{"formula": "TiIr7", "sg": "Fm-3m, no. 225", "case": "(001) biaxial strain, ε = +1%", "xc": "OFR2", "density of states within about 0.2 eV of the Fermi level [states/eV per atom]": 0.627, "energy relative to the unstrained cell [meV/atom]": 5.067, "mean in-plane stress, positive in tension [GPa]": 5.857}
{"formula": "Ni2CuGa", "sg": "I4/mmm, no. 139", "xc": "PET-OMat-S (machine-learned potential)", "lowest optical phonon at the zone centre (negative if imaginary) [cm⁻¹]": 180.7}
{"formula": "Ge2SSe3", "sg": "P-1, no. 2", "case": "keeping the Hf2SSe3 lattice", "xc": "rev-vdW-DF2", "theoretical band gap [eV]": 0.00}
{"formula": "Hf4CO3", "sg": "Pm-3m, no. 221", "xc": "r2SCAN", "density of states within about 0.2 eV of the Fermi level [states/eV per atom]": 0.421}